| crystal | space group | case | functional | remark | result | lab value |
|---|---|---|---|---|---|---|
| In3GaN3Sb | P3m1 | - | N12 | - | density of states within about 0.2 eV of the Fermi level 0.210 states/eV per atom | - |
| Al3Mo2Cu | P4/mmm | - | PET-OMat-S (machine-learned potential) | - | lowest optical phonon at the zone centre (negative if imaginary) 81.11 cm⁻¹ | - |
| In5Ga3Se7S | P3m1 | at 0.5 GPa | rev-vdW-DF2 | - | computed smallest direct gap 0.317 eV | - |
| C8H5NiS5 | P21 | at 6 GPa | HISS | - | computed band gap 1.31 eV | - |
| BaCaAsH | P63mc | - | MACE-MPA-0 (machine-learned potential) | - | lowest optical phonon at the zone centre (negative if imaginary) 53.32 cm⁻¹ | - |
| BaMn2Ge2 | I4/mmm | spins alternating (110) planes | rVV10 | doubtful: it includes the strain energy of another functional's geometry | energy relative to the ferromagnetic start 198.2 meV per Mn atom | - |
| Hf3Ti5C4S2O2 | Pm | - | DFT-PBEsol | - | density 7.965 g/cm³; mean distance to the nearest neighbour 2.214 Å; lattice constant a 5.504 Å; lattice constant b 3.188 Å; lattice constant c 11.08 Å; β of the conventional cell 99.72 ° | - |
| Mg6MnAs2 | P-62m | -1.5% uniaxial strain along [0001] | TPSS | - | magnetic moment 0.42 μB/atom | - |
| Cu3AsSeS3 | Aem2 | - | DFT-PBEsol | - | computed band gap 0.00 eV | - |
| B2 HfIr | Pm-3m | - | DFT-PBEsol | - | density of states within about 0.2 eV of the Fermi level 0.867 states/eV per atom; mean Fermi velocity 6.025 10⁵ m/s | - |
| Pt3S4 | C2/m | - | DFT (LDA) | doubtful: it includes the strain energy of another functional's geometry | formation energy -0.31 eV/atom | - |
| Cd3HgSe4 | R3m | - | DFT-HSE06 | - | density 6.079 g/cm³; mean distance to the nearest neighbour 2.664 Å; lattice constant a 4.354 Å; lattice constant c 42.63 Å; mean distance from the Se site to its 4 nearest neighbours 2.665 Å | - |
| Ca2MnO4 | I4/mmm | - | WC | not the ground state | density of states within about 0.2 eV of the Fermi level 0.214 states/eV per atom; spin polarisation near the Fermi level 99.76 %; largest spin moment on one atom 2.501 μB | ordered moment 2 μB (tetragonal, for Mn, 4.2 K) |
| BaBiO3 | Pm-3m | - | LAK | - | density of states within about 0.2 eV of the Fermi level 0.155 states/eV per atom | - |
| CH4 | I-43m | at 0.5 GPa | rVV10 | doubtful: two programs disagree under rVV10 | hole mass (harmonic mean over directions) 1.715 m_e | - |
| MgSc2Ir | P4/mmm | - | DFT-PBEsol | - | density of states within about 0.2 eV of the Fermi level 0.616 states/eV per atom; mean Fermi velocity 3.910 10⁵ m/s | - |